formula, symmetry, system, method, remark, result
diffusion of the Al interstitial or interstitialcy along the Σ5 (210)[001] symmetric tilt grain boundary in diamond-cubic Si, -, charge +1, DD-PBE0, not checked against measurements; no finite-size charge correction, [001] migration barrier 0.59 eV; [1-20] migration barrier 1.49 eV
Re, P6_3/mmc, "Mo diffusion via vacancies, on the Re sublattice, in a pair with one Re vacancy", PBEsol on r2SCAN geometries, not checked against measurements, "migration energy in the (001) plane 1.72 eV; upper bound on the migration barrier for three-dimensional diffusion 1.79 eV; highest saddle-point energy for solute jumps, relative to the most stable solute–vacancy pair 0.91 eV; binding energy of the solute–vacancy pair (positive values mean binding) 0.12 eV"
diffusion of the Ni self-interstitial in bulk Pnma NiSi, -, -, rev-vdW-DF2, the same calculation in r2SCAN missed its lab check; a path might leave an antisite behind, migration energy barrier 1.99 eV
diffusion of the interstitial N in bulk CsCl-type RhAl, -, -, RPBE, not checked against measurements, migration energy barrier 0.15 eV
monoclinic ZrO2, P21/c, "Cu migration by the interstitial mechanism, path: the lowest for long-range travel, charge +2", r²SCAN, not checked against measurements, E_m 2.97 eV
HfO2, Pca2_1, "migration of the B interstitial, path: the lowest for long-range travel along one line, charge +3", r²SCAN, not checked against measurements, E_m 0.74 eV
zincite (ZnO), -, "migration of the N interstitial, path: the lowest for long-range travel, charge +1", r²SCAN, not checked against measurements, E_m 2.77 eV
Zr, P63/mmc, Si migration by the interstitial mechanism, r²SCAN, not checked against measurements; activation energies built on it missed their lab check, migration energy in the (001) plane 0.62 eV; activation energy for migration in three dimensions 0.77 eV
VN, P-6m2, "Ru diffusion via vacancies, substituting for V, as a complex with a vacant V site", RPBE on r2SCAN geometries, not checked against measurements; activation energies built on it missed their lab check, "migration barrier E_m (∥ [001]) 2.72 eV; upper bound on the migration barrier for three-dimensional diffusion 3.18 eV; highest saddle-point energy for solute jumps, relative to the most stable solute–vacancy pair 1.19 eV"
anatase (TiO2), -, "Ti-vacancy-assisted migration of Ti-site Si, path: the lowest for long-range travel along one line, charge -4", GGA-PBEsol, not checked against measurements, E_m 2.17 eV
IrSi, Pnma, Ir_Si–V_Si defect complex, RPBE, "the same calculation in r2SCAN missed its lab check on diffusion in compounds; the perfect crystal would probably distort at 0 K; a lower path may exist; the crystal distorts easily, so it may depend on the cell", migration barrier along the a axis 1.55 eV; a-direction migration barrier E_m (reference: lowest metastable intermediate on the path) 1.49 eV; activation energy for migration along [001] 1.55 eV; E_m (∥ c) from the lowest metastable minimum on the path 1.49 eV
RuAl, Pm-3m, "Mn diffusion via vacancies, on the Al sublattice, in a pair with one Al vacancy", PBEsol on r2SCAN geometries, not checked against measurements; activation energies built on it missed their lab check, "activation energy for migration in three dimensions 4.16 eV; highest saddle-point energy for solute jumps, relative to the most stable solute–vacancy pair 4.16 eV"
BN, F-43m, "migration of the Co interstitial, path: the lowest for long-range travel, charge 0", r²SCAN, not checked against measurements, E_m 0.83 eV
Al adatom on Al/Y-terminated D019 Al3Y(10-10), -, "unreconstructed surface, lowest-energy termination", RPBE, the same calculation in r2SCAN missed its lab check on pure metals' adatoms, "energy barrier to migration parallel to [001] 1.16 eV; effective diffusion barrier along [001], formation energy plus migration barrier, stoichiometric crystal at 300 °C 1.39 eV; E_m⊥, migration barrier perpendicular to the [001] direction 2.17 eV; activation energy Q for diffusion transverse to [001], formation plus migration, at exact stoichiometry and 300 °C 2.39 eV"
fcc Ir, Fm-3m, "Ir-vacancy-assisted migration of Ir-site Cr, path: the lowest for long-range travel", r²SCAN, -, E_m 2.51 eV
zincblende GaAs, F-43m, "migration of the Zn interstitial, path: the lowest for long-range travel, charge +2", HSE, -, E_m 0.48 eV
MoN, Pnma, "Al migration by the vacancy mechanism, on Mo's site, paired with a vacancy of Mo, axes b < c < a", optB86b-vdW on r2SCAN geometries, "not checked against measurements; the perfect host can distort, which makes this less sure; a structure wasn't relaxed in its final electronic state; activation energies built on it missed their lab check", "migration barrier E_m (∥ [010]) 2.98 eV; in-plane (100) migration barrier, upper bound 3.31 eV; upper bound on the migration barrier for three-dimensional diffusion 3.57 eV; highest saddle-point energy for solute jumps, relative to the most stable solute–vacancy pair 1.62 eV"
TiSi2, Fddd, "Pd diffusion via vacancies, occupying the Si lattice site, associated with a missing Si atom, lattice constants in the order c > b > a", RPBE on r2SCAN geometries, not checked against measurements; an upper bound; activation energies built on it missed their lab check, "migration energy in the (001) plane 1.08 eV; upper bound on the migration barrier for three-dimensional diffusion 1.11 eV; highest saddle-point energy for solute jumps, relative to the most stable solute–vacancy pair 0.93 eV"
face-centered cubic Rh, -, "Rh-vacancy-assisted migration of Rh-site Re, path: the lowest for long-range travel", RPBE, -, E_m 2.47 eV
diffusion of the Sc self-interstitial along the Σ5 (210)[001] symmetric tilt grain boundary in L12 Al3Sc, -, -, RPBE, "not checked against measurements; the defect's lowest form includes an antisite, and might come apart; a path might leave an antisite behind", [001] migration barrier 1.69 eV
α-Ta, -, "Ta-vacancy-assisted migration of Ta-site Sn, path: the lowest for long-range travel", RPBE, -, E_m 0.94 eV
diffusion of the Co vacancy along the coincidence interface of Si-terminated CoSi2(111) with β-Si3N4(0001), -, "matched at 4:1 surface cells, rotated by 0°, Si3N4 strained by -1.2% and -1.2%", r²SCAN, this method missed its lab check; an idealized interface, "[-101] migration barrier 3.19 eV; [1-21] migration barrier 3.19 eV; lowest-direction migration energy relative to bulk 0.56 eV; migration barrier in the easiest direction minus the bulk's, plus the segregation energy -0.29 eV"
the Al vacancy on fcc Al(331), -, ideal cut, r²SCAN, this method missed its lab check on pure metals' adatoms, "energy barrier to migration parallel to [-110] 0.63 eV; Q (E_form + E_mig, diffusion ∥ [-110]) 0.83 eV; E_m⊥, migration barrier perpendicular to the [-110] direction 1.34 eV; diffusion activation energy E_A ⊥ [-110] (formation plus migration) 1.54 eV"
"single Al vacancy on Al3V(101) (D0_22 phase, Al termination)", -, "unreconstructed surface, lowest-energy termination", GGA-PBEsol, the same calculation in r2SCAN missed its lab check on pure metals' adatoms; a lower form of the defect may exist; this ideal face wouldn't be stable in equilibrium, "energy barrier to migration parallel to [010] 0.70 eV; effective diffusion barrier along [010], formation energy plus migration barrier, stoichiometric crystal at 300 °C 1.07 eV; E_m⊥, migration barrier perpendicular to the [010] direction 0.96 eV; activation energy Q for diffusion transverse to [010], formation plus migration, at exact stoichiometry and 300 °C 1.33 eV"
TiAl3, I4/mmm, "Al vacancy migration, matrix self-diffusion", PBEsol on r2SCAN geometries, not checked against measurements; an upper bound; activation energies built on it missed their lab check, migration energy in the (001) plane 0.73 eV; upper bound on the migration barrier for three-dimensional diffusion 1.17 eV
missing silicon atom on the C49 ZrSi2(001) surface terminated by both silicon and zirconium, -, bulk-terminated surface, GGA-PBEsol, the same calculation in r2SCAN missed its lab check on pure metals' adatoms; this ideal face wouldn't be stable in equilibrium, "energy barrier to migration parallel to [100] 0.96 eV; effective diffusion barrier along [100], formation energy plus migration barrier, stoichiometric crystal at 300 °C 1.93 eV; migration energy barrier E_m along [100] with respect to the path's lowest metastable configuration 0.63 eV"
Ta2C, P-3m1, "Mo migration by the vacancy mechanism, on Ta's site, paired with a vacancy of Ta", HSE06 on r2SCAN geometries, not checked against measurements; a hybrid on so coarse a k-mesh is unreliable in a metal; activation energies built on it missed their lab check, "migration energy in the (001) plane 3.52 eV; highest saddle-point energy for solute jumps, relative to the most stable solute–vacancy pair 3.52 eV"
Al vacancy on Al-terminated L10 TiAl(111), -, "unreconstructed surface, lowest-energy termination", RPBE, the same calculation in r2SCAN missed its lab check on pure metals' adatoms; a lower form of the defect may exist; may include the magnetism of the slab's underside; uses lower magnetic states in which it wasn't relaxed; this ideal face wouldn't be stable in equilibrium, "energy barrier to migration parallel to [1-10] 0.73 eV; E_m⊥, migration barrier perpendicular to the [1-10] direction 0.73 eV"
zincblende InP, -, "migration of the Sn interstitial, path: the lowest for long-range travel, charge +2", r²SCAN, -, E_m 0.94 eV
adsorbed Al atom on Al-terminated NiAl(111) (CsCl structure), -, "unreconstructed surface, lowest-energy termination", GGA-PBEsol, the same calculation in r2SCAN missed its lab check on pure metals' adatoms; this ideal face wouldn't be stable in equilibrium, "activation energy for migration 0.68 eV; E_a of diffusion, formation energy included, stoichiometric crystal at 300 °C 1.17 eV"
diffusion of the Al vacancy in bulk CsCl-type IrAl, -, -, r²SCAN, not checked against measurements, migration energy barrier 2.51 eV
Al adatom on Al/Cu-terminated θ-CuAl2(101), -, surface atoms displaced to the lowest-energy structure found in the as-cut cell, GGA-PBEsol, the same calculation in r2SCAN missed its lab check on pure metals' adatoms; this form of the face wouldn't be stable in equilibrium; the path runs obliquely to this direction, "energy barrier to migration parallel to [-1-11] 0.62 eV; effective diffusion barrier along [-1-11], formation energy plus migration barrier, stoichiometric crystal at 300 °C 1.20 eV; E_m⊥, migration barrier perpendicular to the [-1-11] direction 0.62 eV; activation energy Q for diffusion transverse to [-1-11], formation plus migration, at exact stoichiometry and 300 °C 1.20 eV"